Computed values

Within r²SCAN, rhombohedral Ga3Cu5Cr2 (R3m) is found to have a mean atomic volume of 13.5 Å³ per atom. The (023) surface plane of orthorhombic V2MgO5 (Cmcm) was studied in r²SCAN, where its surface energy γ equals 0.92 J/m2. orthorhombic Cu2Ni3W (Pmc2_1) was studied in r²SCAN, where its D_calc equals 11.66 g cm⁻³, its formation energy ΔE_cp relative to the most competing phases equals 23 meV/atom, its energy of cohesion equals 4.98 eV atom⁻¹ and its total density of states (TDOS) at E_F equals 0.58 per eV per atom. Within HSE06, SrAl2SiO3N2 (P212121) is found to have a computed minimum direct band gap of 5.29 eV. Within the relaxation of a second structure type (r²SCAN+rVV10), rhombohedral InHgSb2 (R-3m) is found to have a DFT band gap change on transformation to the chalcopyrite structure of 0.00 eV and a volume change on transformation to the chalcopyrite structure of 25.4 %. monoclinic Cu9Tl4O8 (C2/m) was studied in r²SCAN+U+rVV10, where its formation energy equals -0.54 eV atom⁻¹. tetragonal AlGa2Fe (P4_2/mnm) was studied in r²SCAN, where its largest atomic magnetic moment equals 0.59 Bohr magnetons, its saturation magnetisation μ_0M_s equals 0.00 T and its energy by which FM order is favored over the best competing order equals -2.4 meV per magnetic atom. Within diffusion Monte Carlo on cohesion (with LDA's fixed nodes, against r²SCAN), orthorhombic NaSi2N3 (Cmc2_1) is found to have a diffusion Monte Carlo correction to the cohesive energy of 0.04 eV atom⁻¹. When Al2CO (wurtzite, P63mc) is measured, the density is 3.09 g/cm³ (X-ray density). rhombohedral Al2CO (R-3m) was studied in r²SCAN, where its D_calc equals 3.44 g cm⁻³, its formation energy ΔE_cp relative to the most competing phases equals 85 meV/atom and its energy of cohesion equals 5.83 eV atom⁻¹. triclinic Nb2Sn2O5 (P-1) was studied in r²SCAN+rVV10, where its formation energy equals -2.22 eV atom⁻¹. Fe2Ti2O7 (Cc) was studied in r²SCAN+U, where its mean atomic volume equals 10.3 Å³ per atom. trigonal TaSc2FeS6 (P312) was studied in r²SCAN+rVV10, where its largest atomic magnetic moment equals 3.10 Bohr magnetons, its saturation magnetisation μ_0M_s equals 0.00 T, its Fermi-level spin polarization magnitude equals 0.00 % and its energy by which FM order is favored over the best competing order equals -30.5 meV per magnetic atom. monoclinic Al4CoFe4Si (Pm) (double counting: fixed, bands: pbesol, kelvin: 600) was studied in PBEsol+DMFT at 600 K with a fixed double counting, where its magnetic-ion character at the poorer band edge in DMFT, set to 0 if gapless or if a wide band determines the gap equals 0.00 %. Mn2PdZn3 (P4/mmm) was studied in r²SCAN, where its mean atomic volume equals 14.1 Å³ per atom. Within r²SCAN, triclinic VSr2O4F (P-1) is found to have a mean atomic volume of 15.3 Å³ per atom. Within r²SCAN+rVV10, trigonal BiSn2F (P3m1) is found to have a formation energy of -0.71 eV atom⁻¹. Within r²SCAN, orthorhombic Fe2Mg8O11 (C222) is found to have a magnetisation μ₀M with spins free to rotate of 0.00 T and a net magnetic moment per magnetic atom with unconstrained spin directions of 0.00 Bohr magnetons. rhombohedral Zr6Ca13O18 (R-3) was studied in r²SCAN, where its mean atomic volume equals 13.5 Å³ per atom. Within r²SCAN+U, hexagonal SnSc3Fe3CoO12 (P6_3mc) is found to have a D_calc of 4.92 g cm⁻³ and a formation energy ΔE_cp relative to the most competing phases of 51 meV/atom. hexagonal Pd5Ca (P6/mmm) was studied in r²SCAN, where its D_calc equals 8.85 g cm⁻³, its energy of cohesion equals 4.14 eV atom⁻¹ and its total density of states (TDOS) at E_F equals 0.889 per eV per atom. Within r²SCAN, Ca2La4Ni3N6 (Immm) is found to have a bulk elastic modulus of 102 GPa. Within r²SCAN, hexagonal Cr3TiEuAs5 (P6_3mc) is found to have a formation energy of -0.59 eV atom⁻¹. HgIn2SnAs4 (I-42m) was studied in r²SCAN+rVV10, where its bulk elastic modulus equals 59 GPa. Within r²SCAN+rVV10, tetragonal WCu3Se5 (P-42_1m) is found to have a D_calc of 6.26 g cm⁻³, a formation energy ΔE_cp relative to the most competing phases of 31 meV/atom, an energy of cohesion of 4.11 eV atom⁻¹ and a total density of states (TDOS) at E_F of 0.32 per eV per atom. Within r²SCAN, hexagonal BiSnRb (P6_3mc) (without spin polarization) is found to have a mean atomic volume of 41.2 Å³ per atom. Within r²SCAN, rhombohedral NiCa3Si6 (R-3m) is found to have a magnetization M of 0.00 μ_B/atom. Within r²SCAN+rVV10, monoclinic IrBi2O5 (C2/c) is found to have a computed band-gap energy of 0.00 eV. Within r²SCAN, rhombohedral Mo3AlO6 (R32) is found to have a formation energy of -2.13 eV atom⁻¹. Within r²SCAN, the (001) surface plane of tetragonal FeY (I4_1/amd) is found to have a work function of 3.14 eV. tetragonal Al2Co2Mn2SrSi2 (P4mm) was studied in r²SCAN, where its computed band-gap energy equals 0.00 eV. Within r²SCAN+U, K2Mn3F9 (Cmmm) is found to have a mean atomic volume of 14.6 Å³ per atom. Within r²SCAN+rVV10, the (0001) surface plane of rhombohedral MgTe (R-3m) is found to have an ionization potential (IP) of 5.40 eV.